Relaxed structures from a DFT study of these cases:
- the reaction AlCl3(PMe3)* + PMe3(g) → AlCl3(PMe3)2* at a top Al atom (originally bonded to 3 O) on bare amorphous Al2O3
- the reaction AlCl3(PMe3)2* + 3 H* (on O) → Al vacancy holding 3 H + AlCl3(PMe3)2(g) at a top Al atom (originally bonded to 3 O) on bare amorphous Al2O3
- the reaction Al* + 3 HCl(g) + 2 PMe3(g) → Al vacancy holding 3 H + AlCl3(PMe3)2(g) at a top Al atom (originally bonded to 3 O) on bare amorphous Al2O3
- a top Al atom (originally bonded to 3 O) carrying 3 Cl and 1 PMe3 (the surface has 3 H on its O atoms) on bare amorphous Al2O3
- a top Al atom (originally bonded to 3 O) carrying 3 Cl and 2 PMe3 (the surface has 3 H on its O atoms) on bare amorphous Al2O3

They can include metastable forms and reference structures, such as a clean host or a free molecule. Learned potentials proposed many of the starting structures, and made any amorphous part.

A slab (Al36C6Cl3H27O57P2), relaxed in r2SCAN+rVV10 with the first 52 atoms held:
131
Lattice="10.3634 0 0 -0.0736 10.699 0 0 0 30" pbc="T T F"
H 0.559 4.656 6
H 9.607 0.713 6.199
H 5.632 10.403 6.731
O 0.467 5.129 6.829
O 9.748 10.666 6.761
H 9.216 6.821 7.071
O 5.081 10.394 7.52
H 5.85 3.325 7.611
H 1.074 0.032 7.696
O 8.667 6.339 7.703
O 9.895 2.857 7.856
O 7.309 9.059 7.923
O 7.394 1.112 8.008
O 5.21 2.731 8.013
O 2.407 3.369 8.13
Al 9.449 4.684 8.081
Al 1.776 5.05 8.104
O 2.843 6.349 8.106
Al 8.641 10.293 8.097
O 1.708 0.529 8.281
Al 1.059 2.227 8.485
Al 5.694 1.061 8.626
O 7.882 4.029 8.639
O 9.609 8.793 8.656
Al 8.473 2.212 8.85
Al 5.698 9.097 8.78
Al 8.071 7.672 8.858
O 3.776 9.044 9.201
Al 3.864 3.176 9.336
O 0.419 4.942 9.326
O 9.387 0.712 9.424
Al 3.141 7.388 9.432
O 4.031 1.361 9.509
O 6.329 7.542 9.528
Al 2.936 10.63 9.5
O 5.972 10.427 9.972
Al 6.879 4.149 10.114
O 0.801 2.328 10.245
O 5.134 4.168 10.174
Al 10.305 8.272 10.16
O 1.593 7.613 10.329
O 9.011 7.104 10.36
O 7.605 2.534 10.503
O 2.728 4.054 10.619
Al 0.226 0.58 10.739
O 4.096 6.629 10.674
Al 0.954 4.024 10.781
O 1.936 10.629 10.955
O 7.274 5.504 11.122
Al 5.875 6.843 11.183
O 9.971 9.604 11.252
Al 4.009 4.947 11.604
Al 5.948 10.156 11.719
H 4.701 2.622 11.756
Al 8.952 6.025 11.814
O 10.122 4.564 11.981
Al 1.82 7.197 12.04
Al 8.158 1.912 12.056
O 9.842 1.368 12.21
O 6.276 8.394 12.175
O 4.428 3.238 12.444
O 0.078 7.316 12.497
O 7.245 0.465 12.603
O 2.422 5.631 12.568
O 5.196 5.805 12.64
O 4.409 10.546 12.582
Al 2.507 10.331 12.673
O 2.688 8.46 12.887
Al 10.006 8.999 12.913
O 7.759 3.083 13.281
O 2.274 1.411 13.414
O 0.863 10.116 13.494
O 8.601 5.697 13.638
Al 0.449 1.169 13.741
Al 3.533 2.542 13.81
Al 9.822 4.381 13.785
O 8.509 9.053 13.84
Al 6.885 8.351 13.87
Al 2.4 5.389 14.31
Al 7.905 0.079 14.381
O 0.039 2.849 14.433
Al 6.443 2.794 14.444
Al 5.1 5.818 14.359
Al 4.791 10.668 14.374
O 4.947 1.74 14.521
O 3.319 4.017 14.654
O 6.465 6.917 14.747
Al 2.819 8.296 14.68
O 6.301 9.826 14.689
O 0.692 5.41 14.756
O 9.524 0.635 14.918
H 0.464 6.351 14.95
O 3.563 6.645 14.889
O 6.108 4.467 15.02
Al 7.623 5.503 15.104
O 3.495 9.814 15.074
O 7.375 1.609 15.361
O 1.255 7.915 15.392
Al 9.04 2.278 15.56
H 0.694 8.676 15.572
O 8.625 4.093 15.893
H 1.567 3.411 16.21
H 4.975 2.959 16.731
Cl 8.364 6.658 16.942
C 1.914 3.492 17.235
H 2.929 3.888 17.233
H 1.447 6.671 17.205
H 5.989 1.632 17.316
C 5.412 2.505 17.618
H 1.914 2.495 17.677
Al 8.774 4.462 17.725
Cl 9.344 1.993 17.809
H 5.088 5.534 17.802
P 0.815 4.552 18.213
C 1.516 6.223 18.197
H 4.605 2.202 18.288
P 6.486 3.691 18.48
H 2.558 6.208 18.522
C 5.38 5.108 18.764
H 0.93 6.835 18.884
H 4.484 4.787 19.299
H 5.903 5.869 19.341
C 1.187 3.961 19.896
Cl 8.684 5.357 19.859
H 7.199 1.954 19.982
H 2.267 3.824 19.987
C 6.618 2.87 20.101
H 0.693 3.004 20.066
H 5.618 2.609 20.451
H 0.836 4.674 20.637
H 7.114 3.514 20.821
